Calculated properties

| Crystal | Space group | Method | Result | measured |
|---|---|---|---|---|
| HfAuAl | F-43m | GGA-PBE | mass density 10.75 g/cm³; energy relative to the most stable decomposition products 37 meV per atom; cohesive energy (E_coh) 4.81 eV per atom | - |
| InTeF7 | P-1 | r2SCAN+rVV10 | mass density 4.49 g/cm³; energy relative to the most stable decomposition products 37 meV per atom; cohesive energy (E_coh) 3.75 eV per atom | - |
| MgPb5 | R-3c | r²SCAN | mass density 9.89 g/cm³; energy relative to the most stable decomposition products 58 meV per atom; cohesive energy (E_coh) 2.62 eV per atom; electronic DOS g(E_F) 0.51 per eV per atom | - |
| Ca2MnO3 | C2/c | r2SCAN+U | mass density 3.96 g/cm³; energy relative to the most stable decomposition products 20 meV per atom | - |
| PdSnS | P213 | GGA-PBE | mass density 7.13 g/cm³; energy relative to the most stable decomposition products -20 meV per atom; cohesive energy (E_coh) 3.80 eV per atom | - |
| LiMn3CrTe5 | C2/m | r²SCAN | mass density 5.94 g/cm³; cohesive energy (E_coh) 3.21 eV per atom; electronic DOS g(E_F) 0.08 per eV per atom | - |
| VWSe2Cl2 | P3m1 | r2SCAN+rVV10 | mass density 6.19 g/cm³; energy relative to the most stable decomposition products 24 meV per atom; cohesive energy (E_coh) 4.73 eV per atom | - |
| defect chalcopyrite CdIn2Te4 | - | r²SCAN | mass density 5.56 g/cm³; energy relative to the most stable decomposition products -19 meV per atom; cohesive energy (E_coh) 2.65 eV per atom | density = 5.88 g/cm³ (tetragonal) |
| La2SnCl2 | P-3m1 | GGA-PBE | mass density 4.96 g/cm³; energy relative to the most stable decomposition products 33 meV per atom; cohesive energy (E_coh) 4.55 eV per atom | - |
| EuIr2Ga2 | I4/mmm | r²SCAN | mass density 12.13 g/cm³; energy relative to the most stable decomposition products -49 meV per atom; cohesive energy (E_coh) 5.12 eV per atom; electronic DOS g(E_F) 0.51 per eV per atom | - |
| MnNi2P2 | P-4m2 | r2SCAN+rVV10 | mass density 5.32 g/cm³; cohesive energy (E_coh) 4.46 eV per atom; electronic DOS g(E_F) 0.553 per eV per atom | - |
| CuMnVO4 | Imma | r2SCAN+U | mass density 5.23 g/cm³; electronic DOS g(E_F) 0.148 per eV per atom | - |